{"compound": "ZnO (zinc monoxide)", "system": "carbon replacing oxygen, total magnetic moment 3 μB for q = +1 and 2 μB for q = 0", "method": "HSE06 hybrid DFT", "remark": "one charge is never the lowest (negative U)", "transition level above valence band (+1/0) [eV]": 1.30, "transition level below conduction band (+1/0) [eV]": 1.24}
{"compound": "ordered Ga0.875Al0.125As", "space_group": "F-43m", "system": "magnesium replacing aluminum, ordered phase of the alloy", "method": "DD-RSH-CAM + a hydrogenic model with r2SCAN's band mass", "remark": "spin-orbit coupling matters here, and is left out; this method missed its lab check", "transition level above valence band (0/-1) [eV]": 0.04, "transition level below conduction band (0/-1) [eV]": 1.67}
{"compound": "ordered Ga0.125Al0.875N", "space_group": "Cm", "system": "potassium replacing aluminum, ordered alloy, Wyckoff position 2a, coordinated by 4 N at an average distance of 1.90 Å", "method": "DD-RSH-CAM", "transition level above valence band (+2/+1) [eV]": 1.09, "transition level below conduction band (+2/+1) [eV]": 4.89, "transition level above valence band (+1/0) [eV]": 1.66, "transition level below conduction band (+1/0) [eV]": 4.33}
{"compound": "GaN (gallium mononitride)", "system": "tantalum interstitial, μ_tot(q = +4) = 1 μB, μ_tot(q = +3) = 0 μB, q = +3 in a metastable atomic configuration", "method": "HISS", "remark": "the same atoms are lower as another defect; an unsure charge correction; this method missed its lab check", "transition level above valence band (+4/+3) [eV]": 1.78, "transition level below conduction band (+4/+3) [eV]": 2.27}